Computed values

compound & system & theory & remark & average reaction energy from zero to this coverage [eV] \\
\hline
amorphous HfO2 with a starting OH coverage of 6.7 nm⁻² and an adsorbed HCl loading of 3.3 nm⁻² & reaction HCl(g) → HCl(surface, split or whole), surface unit cell of 1.20 nm² & RPA@PBEsol//r2SCAN+rVV10 & not checked against measurements; a rebuilt layer, which a real surface needn't reach; one patch of a glass that a learned potential made & -1.26 \\